Crystal  Space group  Case  Method  Remark  Result
a-Si3N4 (F: 4.3 nm⁻², NH: 4.3 nm⁻²)  -  reaction Hf(NMe2)4 → Hf(NMe2)3* + NMe2* (opening one of the surface's Si-N bonds; Hf(NMe2)4 = tetrakis(dimethylamido)hafnium), 1.16 nm² cell, gas at 10 Pa  transition-state theory on r2SCAN+rVV10  this method missed its lab check on sticking probabilities; crowded by its periodic images; its edge-sharing tetrahedra may be unusually reactive; one patch of a glass that a learned potential made; the product can fall back, so it assumes a further step that takes 1 s; the saddle may be that of another motion; the slab has a lower form  common logarithm of the net per-site reaction rate in s⁻¹ at 150 °C, competition from other reactions ignored -1.5; common logarithm of the net per-site reaction rate in s⁻¹ at 250 °C, competition from other reactions ignored -4.5; common logarithm of the net per-site reaction rate in s⁻¹ at 350 °C, competition from other reactions ignored -6.5; common logarithm of the net per-site reaction rate in s⁻¹ at 450 °C, competition from other reactions ignored -7.9
a-InGaZnO (In:Ga:Zn = 1:1:2)  -  O atom (bonded to 3 In; 3.26 Å from the defect) at an O vacancy (charge 0; the missing O was bonded to 3 In and 1 Zn; nearest metals In at 1.8 Å, Zn at 1.8 Å, In at 2.2 Å, In at 2.9 Å and Zn at 3.7 Å)  r2SCAN  such values missed their lab check; a learned potential made the glass  electric quadrupole coupling constant C_Q of the O-17 nucleus 2.21 MHz; asymmetry η_Q of the quadrupole coupling tensor 0.61
gas-phase protolysis Ni(CH2CHCH2)Cp + N2H4 → Ni(CH2CHCH2)(NH2NH) + CpH  -  -  transition-state theory with Eckart tunneling on ωB97M-V//ωB97X-D3(BJ)  this method missed its lab check on rates  log10 k_HPL at 100 °C (k in cm³/molecule/s) -29.9; log10 k_HPL at 200 °C (k in cm³/molecule/s) -26.6; log10 k_HPL at 300 °C (k in cm³/molecule/s) -24.4; log10 k_HPL at 400 °C (k in cm³/molecule/s) -22.9
bare TiN(100)  -  (2,4-dimethylpentadienyl)(ethylcyclopentadienyl)ruthenium adsorbed on a full inhibitor layer of aniline (bound by aniline → C6H6N* + ½ H2; 4.5 per nm²), less one molecule per cell,, 1.78 nm² cell, gas at 10 Pa  transition-state theory on optB88-vdW//r2SCAN+rVV10  not checked against measurements; its electronic state is in doubt; with estimated vibrations  log₁₀ of the equilibrium fractional surface coverage of the undissociated molecule at 250 °C, reactions excluded -6.7
oxygen interstitial near the heterointerface of an amorphous HfO2 film on amorphous InGaZn4O7  -  3.3 Å into the amorphous InGaZn4O7 from interface 1, bonded to 1 O + 2 Zn at charge 0, bonded to 1 Hf + 3 Zn at charge -2  r2SCAN  one site in one model; a metastable level in HSE06; the glass itself may hold the carrier; includes a wider rearrangement of the stack; the defect moves or rebonds away from this site; its depth differs with its charge; the same calculation in HSE06 missed its lab check  0/-1 CTL referenced to the VBM of amorphous InGaZn4O7 0.53 eV
GaAs  F-43m  in shear on (111) along [-1-12], other stresses relaxed  r2SCAN  -  true (Cauchy) shear stress when sheared by 21% 9.05 GPa; true (Cauchy) shear stress when sheared by 24.5% 10.1 GPa; true (Cauchy) shear stress when sheared by 28% 10.6 GPa; true (Cauchy) shear stress when sheared by 31.5% 10.4 GPa; true (Cauchy) shear stress when sheared by 35% 9.55 GPa
a-Al2O3 (7.2 OH/nm²)  -  MoO2Cl2 adsorbed on a full inhibitor layer of butyltrihydroxysilane (bound by Si(nBu)(OH)3 + OH* → SiC4H11O3* + H2O; 3.6 per nm²), less one molecule per cell,, 1.11 nm² cell  transition-state theory on HSE06-D3(BJ)//r2SCAN+rVV10  not checked against measurements; one patch of a glass that a learned potential made; the reference layer relaxed to a lower form; the slab has a lower form; with estimated vibrations  Arrhenius activation energy of molecular desorption at 400 °C 0.92 eV; decadic logarithm of the molecular desorption rate constant in s⁻¹ at 250 °C 8.4; decadic logarithm of the molecular desorption rate constant in s⁻¹ at 400 °C 10.4; decadic logarithm of the molecular desorption rate constant in s⁻¹ at 550 °C 11.6
Rh2Si  Pnma  (0 0 1) surface, outer planes as cut: Rh/Rh/Si/Rh at depths of 0.0/1.0/1.3/2.0 Å, axes: 5.5 × 3.9 × 7.4 Å  RPBE//rev-vdW-DF2  not checked against measurements  vacuum work function 4.14 eV